{"formula": "monoclinic ZrO2", "sg": "P21/c", "case": "Cl on O's site next to a vacancy of O, charge +2, spin 1/2, on the O site with 3 Zr at a mean 2.09 Å and the O site with 3 Zr at a mean 2.09 Å, about C1 symmetry, nucleus: O with 4 Zr at 2.09 to 2.27 Å, 2.09 Å from the atom with the most spin", "xc": "r2SCAN on HSE06 geometries", "remark": "in a test radical the isotropic part was over 25% off the all-electron value", "¹⁷O A_iso [MHz]": -7.25, "¹⁷O dipolar hyperfine coupling T (A∥ = a_iso + 2T) [MHz]": -1.65}
{"formula": "amorphous Ga-Zn-O with Ga:Zn = 5:1", "case": "Ga atom (bonded to 4 O; 3.79 Å from the defect) at interstitial H (charge -1; as H on metal; nearest metals Ga at 1.6 Å, Ga at 2.7 Å, Ga at 3.2 Å, Ga at 3.2 Å and Zn at 3.4 Å)", "xc": "r²SCAN", "remark": "such values missed their lab check; a learned potential made the glass; usually not the lowest form at this charge; includes a lasting rearrangement of the glass", "nuclear quadrupole coupling constant C_Q of ⁷¹Ga [MHz]": -23.1, "η_Q": 0.73}
{"formula": "gaseous Hf(MeCp)(NMe2)3", "case": "name: tris(dimethylamido)(methylcyclopentadienyl)hafnium", "xc": "G0W0@ωB97X-D3(BJ)//ωB97X-D3(BJ)", "remark": "not checked against measurements", "binding energy of the occupied level numbered 25 from the HOMO, degenerate sets counted once [eV]": 39.1}
{"formula": "amorphous Ga-Zn-O with Ga:Zn = 2:1", "case": "O atom (bonded to 3 Ga at 1.83 to 1.91 Å), melt-quench model no. 7, without defects", "xc": "HSE06 on r2SCAN geometries", "remark": "such values missed their lab check; a learned potential made the glass", "electric quadrupole coupling constant C_Q of the O-17 nucleus [MHz]": 5.95}
{"formula": "Mo2C", "sg": "Pbcn", "case": "cleavage on the (010) plane, ζ-Fe2N-type structure, axes a < c < b, cut between atomic planes 1.54 Å apart, with Mo and C outermost on both sides", "xc": "RPBE on rescaled r2SCAN geometries", "remark": "not checked against measurements", "relaxed cleavage energy (sum over both faces, 1×1 cell) [J m⁻²]": 5.51, "unrelaxed work of separation (both surfaces combined) [J m⁻²]": 6.57, "ideal cleavage strength (rigid separation, estimated at the opening where the r2SCAN stress peaks) [GPa]": 43.7}
{"formula": "the gas-phase dissociative electron attachment e⁻ + TeMe(NiPr2) → Te(NiPr2)⁻ + CH3", "xc": "r2SCAN-D4//ωB97X-D3(BJ)", "remark": "not checked against measurements", "E_th (thermochemical, 0 K) [eV]": 0.38}
{"formula": "ruthenium at the coincidence-lattice interface between the (001) faces of W and TiN", "case": "minimum-energy site, areal solute density 1/0.80 nm⁻², commensurate 8:9 surface cells, θ = 45°, ε(TiN) = -0.2%, -0.2%", "xc": "r²SCAN", "remark": "an idealized interface, with no sites tried inside the TiN", "distance between the ruthenium solute and its closest nitrogen neighbor [Å]": 2.48, "distance between the ruthenium solute and its closest titanium neighbor [Å]": 2.50, "distance between the ruthenium solute and its closest tungsten neighbor [Å]": 2.54, "net Bader charge of the Ru solute [e]": -0.73, "Voronoi volume of the Ru solute [Å3]": 15.9}
{"formula": "clean GaAs(110) surface", "case": "surface As atom (bonded to 3 Ga, and to C of the adsorbate; 0.5 Å below the adsorbate-free surface's top heavy atom) beside intact adsorbed hexafluorobutadiene, 0.74 nm⁻² coverage", "xc": "HSE06 ΔSCF on r2SCAN+rVV10 geometries", "remark": "its lab check passed, but had no case like this; its calibration, in a metal, may not carry over", "As 3d5/2 core ionization energy (relative to the vacuum level of the surface with no adsorbate, calibrated using one experimental peak) [eV]": 46.52}
{"formula": "first transition state in the aqueous cleavage of the Si-O bond of Si(CH3)(OH)2-OSiH3 (a cluster model of a low-k organosilicate) by F⁻", "case": "no further explicit waters, etchant at 1 mol/L, associative path; at this point: Si-F forms", "xc": "ωB97M-V/SMD//B3LYP-D4", "Wiberg index of the scissile Si–O bond to the leaving group": 0.64, "IAO charge on the central Si atom [e]": 1.82, "IAO-derived partial atomic charge on the O being displaced [e]": -1.03, "bond order (Wiberg) of the nascent Si–F bond": 0.18}
{"formula": "otherwise clean InN(112̄0) surface", "case": "reaction OH* → O* + H* (decomposition of an adsorbed fragment; the group's H moves to a surface N atom that is three or more bonds from its site, and its O atom bonds to a surface In atom that is two bonds from its site) at two bonded surface atoms (In-OH and N-H), surface cell area 1.40 nm²", "xc": "r2SCAN+rVV10", "remark": "the reference surface relaxed to a lower form", "ΔZPE‡ [eV]": -0.11, "zero-point energy correction to the reaction energy [eV]": 0.01}
{"formula": "H-saturated Ge(111) (one H bonded to each top Ge atom) after 1.6 HCl per nm² have been adsorbed", "case": "removal of one surface atom as GeCl2(g), surface unit cell of 1.25 nm²", "xc": "HSE06//r2SCAN+rVV10", "remark": "not checked against measurements; a rebuilt layer, which a real surface needn't reach; an upper bound", "minimum removal energy over the sites sampled, any ligands coming from the surface [eV]": 2.49}
{"formula": "amorphous In-Ga-Zn oxide (In:Ga:Zn = 2:3:1)", "case": "Ga atom (bonded to 5 O; 3.90 Å from the defect) at an O vacancy with one H 2.1 Å away (charge -1; as H on metal; the missing O was bonded to 1 In and 2 Ga; the metals nearest to the vacant site are Ga at 1.6 Å, Ga at 1.6 Å, In at 2.3 Å, Ga at 3.5 Å and Ga at 3.8 Å)", "xc": "HSE06 on r2SCAN geometries", "remark": "such values missed their lab check; a learned potential made the glass; metals trap two of the electrons, and in HSE06 such forms are almost never as stable as charge +1", "nuclear quadrupole coupling constant C_Q of ⁷¹Ga [MHz]": -37.1}
{"formula": "C1 Zr1", "sg": "Fm3̄m", "case": "Geᵢ center", "xc": "optB86b-vdW on r2SCAN geometries", "remark": "not checked against measurements; it pushes an atom of C off its site", "solution energy of Ge relative to bulk Ge [eV]": 5.56}
{"formula": "MoBr₄ adsorbed on Si-terminated Mo₃Si(110) precovered with 7.4 Cl per nm²", "case": "1.35 nm² surface supercell", "xc": "rev-vdW-DF2", "remark": "this method missed its lab check on clean surfaces; the layer rearranges into a higher form than its reference, and a lower one may exist", "ΔE_ads (negative for stable adsorption) [eV]": -0.91}
{"formula": "zinc-blende GaP", "sg": "F-43m", "case": "Cu on Ga's site, charge -1, spin 1/2, about C1 symmetry, nucleus: P with 1 Cu at 2.29 Å and 3 Ga at 2.33 to 2.36 Å, 2.29 Å from the atom with the most spin", "xc": "PBEsol on HSE06 geometries", "net unpaired spin inside the atomic Voronoi polyhedron [electrons]": 0.086}
{"formula": "wurtzite GaN", "sg": "P63mc", "case": "Mn on Ga's site next to S on N's site, charge 0, spin 5/2, about Cs symmetry", "xc": "DD-PBE0 on HSE06 geometries", "sum of Ga atomic spin populations [electrons]": 0.13, "sum of Mn atomic spin populations [electrons]": 4.46, "sum of N atomic spin populations [electrons]": 0.32, "sum of S atomic spin populations [electrons]": 0.08}